Calculated properties

[rev-vdW-DF2] Mo(C6H6)2 adsorption complex on clean Co(0001), 1.19 intact molecules per nm² (remark: the same calculation in r2SCAN+rVV10 missed its lab check; partly dissociated, with a bond stretched by over 18%): adsorption energy (negative if bound) = -1.71 eV
[TASK] C_O-H complex near the a-Al2O3/a-InGaZnO4 interface, 2.8 Å into the a-InGaZnO4 from interface 1 (remark: one site in one model; a metastable level in HSE06; includes a wider rearrangement of the stack; an unsure charge correction; its depth differs with its charge; the same calculation in HSE06 missed its lab check): transition level above valence band of amorphous InGaZnO4 (+4/+3) = 1.10 eV
[RPBE//rev-vdW-DF2] the reaction SiH4* → SiH3* + H* on Si-terminated tetragonal MoSi2(112) precovered with 6.5 I per nm², 1.24 nm² cell (remark: the surface itself rearranges; the layer rearranges into a lower form than its reference; the layer has a lower arrangement that the search missed): reverse activation barrier from the separately adsorbed products = 0.92 eV
[r²SCAN+rVV10] a-Si2N2O with 1.7 NH2/nm², 3.4 OH/nm² and 3.4 NH/nm², Hf atom (bonded to 4 Br, and to 2 N of the surface) of intact adsorbed HfBr4, θ = 0.85 nm⁻² (remark: one small patch, and a learned potential made the glass; the surface is metastable, as it has a lower form): shortest bond length Hf-Br = 2.49 Å, longest bond length Hf-Br = 2.58 Å, shortest bond length Hf-N (to the surface) = 2.38 Å, longest bond length Hf-N (to the surface) = 2.47 Å, height above the adsorbate-free surface's top heavy atom = 1.4 Å
[HSE06 at r²SCAN's lattice] α-quartz SiO2 (space group P3221), C on Si's site next to interstitial Cu, charge 0, C1 symmetry, local vibrational mode: the 2nd highest of 3, mainly a stretch of O-C (remark: its lab check passed, but had no case like this): harmonic wavenumber = 1457 cm-1
[ωB97M-V//ωB97X-D3(BJ)] gas-phase dissociation PtHMe(cod) → PtHMe + cod, cod: 1,5-cyclooctadiene (remark: not checked against measurements): bond dissociation energy at 0 K = 2.59 eV
[RPBE-D3(0) on r²SCAN+rVV10 geometries] one Se atom on free-standing graphene with a single C vacancy whose 3 rim atoms are replaced by N (remark: r2SCAN+rVV10 missed the one such barrier measured; bonds of the sheet break open; partly strain, at r2SCAN+rVV10's lattice constant): energy relative to the free atom (at the transition state for passing through) = 1.99 eV
[r²SCAN+rVV10] Al adatom (on S face) on free-standing Janus 2H-WSSe monolayer (remark: depends on the cell's size; the carrier is lower when delocalised; such values missed their lab check): transition level above valence band (0/-1) = 2.28 eV, transition level below conduction band (0/-1) = -0.43 eV, transition level relative to the vacuum level (0/-1) = -3.38 eV